## La2NSe (R3m)
r2SCAN results
site moments (N): -0.03 μB

## SrCaYBiO6 (P-1)
r2SCAN results
mean Bader charge (Sr): 1.61 e
mean Bader charge (Ca): 1.62 e
mean Bader charge (Y): 2.22 e
mean Bader charge (Bi): 2.60 e
mean Bader charge (O): -1.34 e